Simulation summary

Slack's formula on r²SCAN's elastic constants gives triclinic Y<sub>7</sub>Li<sub>3</sub>Ge<sub>2</sub>S<sub>8</sub> (P1) a lattice thermal conductivity at 300 K from the Slack model of 6.0 W m⁻¹ K⁻¹.